- CaF8Zn3 (Cm), neutral F vacancy (site 4 of 8), 36-atom supercell, referenced to the pure elements: SevenNet-l3i5 (machine-learned potential) defect formation energy 4.2 eV
- C2OTi3 (C2/m), neutral Ti vacancy (site 2 of 2), 36-atom supercell, referenced to the pure elements: rev-vdW-DF2 (remark: doubtful: it includes the strain energy of another functional's geometry) defect formation energy 5.0 eV
- AlAu4Sn3Sr2 (P-4m2), neutral Sr vacancy, 30-atom supercell, referenced to the pure elements: DFT-HSE06 (remark: doubtful: it includes the strain energy of another functional's geometry) defect formation energy 3.4 eV
- MgNiO3 (R-3), neutral Mg-on-Ni antisite defect, 40-atom supercell, referenced to the pure elements: DFT-PBEsol defect formation energy -1.0 eV
- MgZnSeTe (R3m), neutral Se-on-Te antisite, 28-atom cell, from the pure elements: PET-OMat-S (machine-learned potential) defect formation energy -0.8 eV
- YSc4InN6 (P-3m1), neutral Sc vacancy (site 2 of 2), 36-atom cell, from the pure elements: MACE-MPA-0 (machine-learned potential) defect formation energy 7.3 eV
- AuCu4Si (C2/m), neutral Si vacancy, 24-atom supercell, referenced to the pure elements: DFT-PBEsol (remark: doubtful) defect formation energy 0.8 eV
- CaZnSi (P63/mmc), neutral Zn-on-Ca antisite, 24-atom cell, from the pure elements: PET-OMAD-S (machine-learned potential) defect formation energy 2.7 eV